Computed values

| compound | theory | remark | valence band maximum relative to the vacuum level [eV] | conduction band minimum relative to the vacuum level [eV] |
|---|---|---|---|---|
| bare Ge(111), with adatoms and rest atoms (2×2) | HSE06//r2SCAN+rVV10 | a thin slab's edges, which may be those of its other face | -4.72 | -4.11 |